Computed values

NiMnCoFe in Pmmm was studied in DFT-PBEsol, where its E_form equals 0.0 eV per atom.